DFT results

Calculations on monoclinic AuCr2GaO4 (C2/m) with PBE (remark: not the ground state) yield an average nearest-neighbor distance at the 2-coordinate Ga site of 2.164 Å.